Simulation summary

PBEsol+D3 predicts that the point defect Bi_Sb in Cu2SrAsSb (No. 129) (1/8 substitution) has a density of electronic states g(E) within roughly 0.4 eV on either side of the Fermi level of 0.352 states/eV per atom.